DFT results

Q: What does optB88-vdW give for Zr<sub>5</sub>NbAu<sub>2</sub> [P-4m2, No. 115] (remark: doubtful: it includes the strain energy of another functional's geometry)?
A: The energy of mixing from Nb3Au and Zr3Au in the Pm-3n structure is -7.483 meV/atom.